r²SCAN+rVV10 gives ZrCl4 adsorbed on silicon (100)-(2×1) terminated with one Cl per dimer atom (molecularly adsorbed at 0.85 per nm²) a minimum non-bonding separation of adsorbate Zr from surface Cl of 3.66 angstrom and a largest change in Zr–Cl bond distance upon adsorption of 0.008 angstrom. HSE06 on r²SCAN+rVV10 geometries gives the 180° polarization domain wall on (21-30) in wurtzite-structure ZnS (array of kinks spaced 2.5 cells apart on an IDB*, wall moves as the kinks move, +2% equibiaxial strain in the (0001) plane) (remark: not checked against measurements) a domain wall energy of 132.2 mJ/m² and a domain-wall motion barrier per unit wall area of 74.4 mJ/m². DD-PBE0 predicts that an interstitial O2 molecule in amorphous In-Ga-Zn oxide (In:Ga:Zn = 1:3:2) (at a site beside a void where it rests at charge 0 as a triplet O2 molecule, with O bonded to no metal, and O bonded to no metal) (remark: a learned potential made the glass; not checked against measurements, and a related check on crystals missed; one site in one model) has a (0/2-) charge transition level below the CBM of 1.26 eV, a (0/-) charge transition level below the CBM of 1.75 eV and a (-/2-) charge transition level below the CBM of 0.77 eV. r²SCAN+rVV10 gives polar orthorhombic (Pca21) Hf0.5Zr0.5O2 with Gd on 6.25% of the cation sites and compensating vacancies on 1.56% of the O sites ((111) film at 0% biaxial strain, one quasi-random Hf15Zr15Gd2O63 cell, uniform polarization reversal with oxygen crossing the cation planes, through Pbcm) (remark: this method missed its lab check; real films switch at far lower fields) an E_c,int from the path's maximum slope, forward direction of 17.4 MV/cm and an intrinsic coercive field for backward switching, from the steepest slope of the energy path of 16.3 MV/cm.